Simulation summary

nickel disilicide (space group Fm-3m, No. 225), zinc incorporated on the silicon sublattice (ZnSi)
functional: optB86b-vdW on r2SCAN geometries
remark: not checked against measurements
solution energy (against bulk Zn and bulk Si): -0.37 eV

CHCHCCH(O)CH2CH2CC* dissociation to CHCHCCH(O)CH2CHCC* + H* at the (100) surface of rhodium
functional: r2SCAN+rVV10//rev-vdW-DF2
remark: the same calculation in rev-vdW-DF2 missed its lab check
activation barrier from the adsorbed reactant: 1.20 eV

clean Mo(110), C atom (bonded to 2 H, N and C; one of 4 alike) of intact adsorbed SiH2(NEt2)2, surface concentration Γ = 0.65 nm⁻²
functional: r2SCAN on r2SCAN+rVV10 geometries
remark: at best metastable, as a reacted form is lower
Bader charge of C (ground state): 0.33 e
Bader charge of C (with the core hole, counting its charge): -0.76 e
adsorbate's gain of Bader electrons with the core hole (which overstates the charge transfer): 0.50
range of the initial-state C 1s shifts over the like atoms (highest less lowest): 0.06 eV

α-cristobalite SiO2(101) with 4.9 single silanols per nm², reaction O-Al(OH)(OiPr)* + H2O → O-Al(OH)2* + iPrOH (co-reactant's ligand exchange; following O-H* + AlMe2(OiPr) → O-AlMe(OiPr)* + CH4 and then O-AlMe(OiPr)* + H2O → O-Al(OH)(OiPr)* + CH4; the grafted Al is bonded to one O and one OH of the surface), 1.63 nm² cell
functional: HSE06-D3(BJ)//r2SCAN+rVV10
lowest unoccupied level of the slab (after the step, with any gaseous product gone, relative to vacuum): -1.35 eV